1. monoclinic HfO₂ (011) twin boundary, La on Hf site, most stable site, charge -1, one solute atom per 1.13 nm²: r2SCAN (remark: no finite-size charge correction; the two grains differ in potential) shortest La-O distance from the solute 2.29 Å, Bader charge of the La solute 2.13 e, Voronoi volume of the La solute 13.0 Å³
2. C-type scandium oxide, Ruᵢ defect: DD-RSH-CAM (remark: a lower state may be missing; this method missed its lab check on levels) zero phonon line (hole capture at charge +1) 4.88 eV, relaxation energy (hole capture at charge +1) 1.52 eV, mean phonon energy (hole capture at charge +1) 68 meV, lower bound on the Huang Rhys factor (hole capture at charge +1) 22.4, classical barrier to nonradiative capture (hole capture at charge +1) 1.86 eV, emission peak if radiative (hole capture at charge +1) 3.36 eV
3. a-InGaZnO₄ (cooling rate 3 K/ps), O atom (bonded to 2 In and 1 Ga; to 3 In and 1 Ga without the defect; 2.63 Å from the defect) at an O vacancy (charge +2; the missing O was bonded to 2 In, 1 Ga and 1 Zn; nearest metals Zn at 2.3 Å, Ga at 2.3 Å, In at 2.4 Å, In at 2.4 Å and Zn at 3.7 Å): r2SCAN (remark: such values missed their lab check; a learned potential made the glass) quadrupole coupling C_Q of ¹⁷O 3.50 MHz, field-gradient asymmetry η 0.07
4. protolysis transition state (RuCl₄ + HN(CH₃)₂ → Ru(N(CH₃)₂)Cl₃ + HCl, gas phase), along the singlet reaction coordinate: ωB97X-D3(BJ) magnitude of the imaginary frequency 353 cm-1, total Hirshfeld charge on the first reactant's atoms -0.14 e
5. Si(001)–Al₂O₃ interface, O vacancy (charge +2; 3.8 Å into the amorphous Al2O3 from the interface; nearest its centre are Al at 2.0 Å, O at 2.0 Å and O at 2.4 Å) in a stack: PBEsol on HSE06 geometries (remark: atoms' shifts narrowly missed their lab check; one small model of the interface; includes a wider rearrangement of the stack; an unsure alignment) initial-state Al 2p binding-energy shift caused by the defect (one atom 2.8 Å from the defect's centre, the lower in value of 2 sorts there) 1.08 eV, initial-state Al 2p binding-energy shift caused by the defect (one atom 2.8 Å from the defect's centre, the higher in value of 2 sorts there) 1.66 eV, initial-state O 1s binding-energy shift caused by the defect (one atom 2.9 Å from the defect's centre) 0.54 eV, initial-state O 1s binding-energy shift caused by the defect (one atom 3.0 Å from the defect's centre, the lower in value of 2 sorts there) 0.74 eV, initial-state O 1s binding-energy shift caused by the defect (one atom 3.0 Å from the defect's centre, the higher in value of 2 sorts there) 1.57 eV, initial-state Al 2p binding-energy shift caused by the defect (one atom 3.1 Å from the defect's centre, the lower in value of 2 sorts there) 0.41 eV
6. amorphous gallium-zinc oxide (5:1 Ga:Zn), O atom (bonded to 2 Ga and 1 Zn; 3.93 Å from the defect) at interstitial H (charge +1; as a hydroxyl; nearest metals Ga at 2.5 Å, Ga at 2.6 Å, Ga at 2.6 Å, Ga at 2.7 Å and Ga at 3.3 Å): LAK on r2SCAN geometries (remark: such values missed their lab check; a learned potential made the glass; includes a lasting rearrangement of the glass) quadrupole coupling C_Q of ¹⁷O 5.68 MHz
7. gallium nitride, nearest-neighbor B_Ga–Beᵢ pair, net charge 0, C1 with pseudo-Cs symmetry: PBEsol at r2SCAN's lattice bond length B-N (the shortest at the defect) 1.443 Å, mean distance from Be to 2 N neighbours (for the defect's Be) 1.653 Å
8. amorphous indium-gallium oxide (1:5 In:Ga), Ga atom (neighbours O at 1.78, 1.85 and 1.95 Å; H at 1.53 Å; nearest metal Ga at 3.17 Å; 1.53 Å from the defect) at an O vacancy holding two H (charge 0; as two H on metals; the missing O was bonded to 1 In and 2 Ga; nearest metals Ga at 1.6 Å, Ga at 2.1 Å, In at 2.4 Å, Ga at 3.2 Å and Ga at 3.6 Å): r2SCAN (remark: not checked against measurements; a learned potential made the glass; with the core hole its sign may differ) initial-state Ga 1s binding-energy shift (relative to its element's mean in the defect-free film) -0.65 eV, initial-state Ga 1s binding-energy shift (relative to the same atom without the defect) -0.20 eV